First-principles data

Ge4SSe2Te [Pm], sheet, 1 layer; r²SCAN+rVV10; E_vac − E_VBM: 4.77 eV
(110) fluorite-type RaF2 surface, film thickness 11.2 Å; r²SCAN+D4+SOC; E_vac − E_VBM: 6.39 eV
MgGe2I6 [C2/m, #12], two-dimensional structure, layer count 1; MS0; E_vac − E_VBM: 5.93 eV
(110) Zn2PAt surface [I-42d, #122], film thickness 8.5 Å; HSE12; E_vac − E_VBM: 6.33 eV
(101) SnGeSe4 surface [P-42c, #112], film thickness 5.0 Å; r²SCAN; E_vac − E_VBM: 6.23 eV
(100) MgSO4 surface [I-4, #82], film thickness 13.1 Å; r²SCAN; E_vac − E_VBM: 8.60 eV
(100) Al3B2As5 surface [Imm2, #44], film thickness 7.4 Å; r²SCAN; E_vac − E_VBM: 5.39 eV
(100) HfBa2S2Se2 surface [I4/mmm, #139], film thickness 12.3 Å; N12-SX; E_vac − E_VBM: 4.73 eV
WTe2, two-dimensional structure; TPSS; E_vac − E_VBM: 4.78 eV
Sr4PbS5 [I4/mmm], (100) surface, 6.3 Å film; r²SCAN+rVV10; E_vac − E_VBM: 3.79 eV
(110) ZnBeTe2 surface [I-42d, #122], film thickness 4.1 Å; TM; E_vac − E_VBM: 5.63 eV
CsKCd2Sb2 [P-3m1], (11-20) surface, 9.6 Å film; r²SCAN; E_vac − E_VBM: 3.81 eV
PbCd4Te5 [Imm2], (100) surface, 4.6 Å film; vdW-DF3-opt2; E_vac − E_VBM: 5.61 eV
GeSbSe [C2/m], sheet, 2 layers; HSEsol; E_vac − E_VBM: 5.01 eV
(110) zinc-blende CuI surface, film thickness 12.6 Å; BLYP; E_vac − E_VBM: 4.45 eV; vs experiment: CuI (F-43m): ionisation energy 5.2 eV
W2S3Se [P21/m, #11], two-dimensional structure, 2-layer; r²SCAN+D3(BJ); E_vac − E_VBM: 5.06 eV
AlYO3, (010)-cut slab, ~11 Å thick, indexed on the ordered crystal's axes; HSE06; E_vac − E_VBM: 7.19 eV
(010) PbBrI surface [Pnma, #62], film thickness 11.2 Å; HSE06; E_vac − E_VBM: 7.13 eV
RhSr2, (111)-cut slab, roughly 8 Å in thickness, outermost Sr sites occupied by Na; WC; E_vac − E_VBM: 3.16 eV
(010) BiScS2 surface [C2/c, #15], film thickness 7.3 Å; r²SCAN+SOC; E_vac − E_VBM: 4.58 eV
(010) MnCaF6 surface [C2/m, #12], film thickness 5.7 Å; GGA-PBEsol; E_vac − E_VBM: 7.60 eV
(11-20) Ti2HfSiC4 surface [P3m1, #156], film thickness 5.0 Å; HISS; E_vac − E_VBM: 4.36 eV
(010) NaHClBr surface [Cm, #8], film thickness 6.6 Å; PBEsol+D3(BJ); E_vac − E_VBM: 6.33 eV
SrCaHgP2 [Cmc21], (010) surface, 8.3 Å film; vdW-DF3-opt1; E_vac − E_VBM: 2.85 eV
SnHf2Se6 [P-31m, #162], two-dimensional structure, layer count 1; HSE06+D3; E_vac − E_VBM: 6.38 eV
HgSbTeI [Cm], (010) surface, 6.4 Å film; HSE06; E_vac − E_VBM: 5.39 eV
Pb4SnSSe4 [I4/m], (100) surface, 4.8 Å film; LDA; E_vac − E_VBM: 4.47 eV
(11-20) Ga5N2P2Sb surface [R3m, #160], film thickness 3.6 Å; GGA-PBEsol; E_vac − E_VBM: 5.32 eV
(100) GaO surface [Immm, #71], film thickness 9.8 Å; r²SCAN; E_vac − E_VBM: 4.91 eV
(010) ZnCd4S3Se2 surface [Cm, #8], film thickness 4.1 Å; r²SCAN; E_vac − E_VBM: 6.15 eV
(11-20) BiHgAs surface [P3m1, #156], film thickness 4.1 Å; LDA; E_vac − E_VBM: 4.65 eV
AgCsBr2, (100)-cut slab, roughly 10 Å in thickness, outermost Ag sites occupied by Cu; GGA-PBEsol; E_vac − E_VBM: 4.75 eV